Formula & Symmetry & Case & Theory & Result \\
\hline
monoclinic yttrium titanium tantalate & Cm & - & r2SCANh & mean atomic volume 12.8 Å3/atom \\
orthorhombic hafnium molybdate & Pmn2$_1$ & - & r2SCAN+rVV10 & shear modulus 27 GPa; Young's modulus E 72 GPa \\
cubic CsMgBi & P2$_1$3 & - & r²SCAN & bulk elastic modulus 18 GPa \\
monoclinic BiNb$_3$O$_9$ & Pc & - & HSE06 & mean atomic volume 12.9 Å3/atom \\
BaCa2SbN & P63/mmc & - & r2SCAN with the gap of HSE06, with independent particles & imaginary part of the film's refractive index at 248 nm 2.30; film refractive index at 248 nm 2.20 \\
tetragonal ZnBeO$_2$ & P4$_1$2$_1$2 & - & r²SCAN & magnetic moment per atom 0.00 μB/atom \\
orthorhombic PtSnSe & Pca2$_1$ & (010)-oriented surface & r2SCAN+rVV10 & ionization potential 5.53 eV \\
Rb3KBa4Ti4Nb4O24 & P3m1 & - & r²SCAN & heat of formation -3.06 eV/atom \\
Nb5TcNi2B6 & Cm & spin-orbit: if heavy & r²SCAN & minimum over directions of the phonon-limited resistivity ρ at 300 K (r2SCAN, with SOC correction if any) 31.13 micro-ohm cm; maximum-to-minimum directional resistivity ratio from r2SCAN with any spin-orbit coupling correction 1.82; phonon contribution to the resistivity at 77 K from Ziman's formula with the r2SCAN functional and any spin-orbit coupling (SOC) correction 3.12 micro-ohm cm; (1/ρ)(dρ/dT) of the phonon-limited resistivity at 300 K in r2SCAN with any SOC correction 0.446 % per K; electron Drude lifetime τ$_D$ at T = 300 K from r2SCAN, with spin–orbit correction if any 14.2 fs; r²SCAN intraband plasma frequency with spin-orbit coupling correction, if any 2.88 eV \\
Rh2Si & Fm-3m & - & r2SCAN, from the Fermi surface & ⟨ħω_p⟩ 7.90 eV \\
monoclinic CsRbMgGeTe$_4$ & C2 & - & r2SCAN+rVV10 & largest longitudinal-mode acousto-optic figure of merit 733.25 10⁻¹⁵ s³/kg; max. Brillouin FOM (n⁷p²/ρv) 4246 10⁻⁹ m² s/kg; dn_avg/dP 125.72 10⁻³ per GPa; max. stress optical coefficient (SOC) 101.19 per TPa \\
hexagonal hafnium diboride & - & (11-22)-oriented surface & r²SCAN & surface energy per unit area 3.18 J/m^2 \\
rhombohedral HfAs$_2$S$_2$ & R-3m & - & r2SCAN+rVV10 & mean atomic volume 23.3 Å3/atom \\
orthorhombic RbSnBi & Pnma & - & r²SCAN & bulk elastic modulus 10 GPa \\
orthorhombic Ba$_2$Si$_3$Te$_2$O$_{12}$ & Fdd2 & (100)-oriented surface & r²SCAN & surface energy per unit area 0.90 J/m^2 \\
YFeCoSi2 & I-4m2 & - & r²SCAN & calculated bandgap 0.00 eV \\